DFT results

formula; symmetry; method; ΔH_f [eV/atom]
intermetallic Sc₄RhAl₁₂; Im3̄m, No. 229; r2SCAN; -0.6
intermetallic Ti₆TaRh₅; Immm, No. 71; r2SCAN; -0.7
Co1 Mg1 O12 P3 Ti1; R3c, No. 161; r2SCAN+U; -2.6
tantalum gallium carbide Ta₂GaC; R3̄m, No. 166; r2SCAN; -0.5
calcium nickel rhodium silicide Ca₂NiRh₃Si₄; P4̄m2, No. 115; r2SCAN; -0.8
titanium vanadium nitride TiVN; P4/nmm, No. 129; r2SCAN; -1.3
C₄H₁₀Cl₄HfSe₂; P2₁, No. 4; r2SCAN+rVV10; -0.6
rubidium americium chloride RbAmCl₆; C2/m, No. 12; r2SCAN+rVV10; -1.8
C4H2N3O4Rb; P21/c; r2SCAN+rVV10; -0.7
ScMn2B2; I4/mmm; r2SCAN; -0.5
rubidium titanium bromide RbTiBr₅; Imm2, No. 44; r2SCAN+rVV10; -1.5
TiNi2Al5; I4/mmm; r2SCAN; -0.6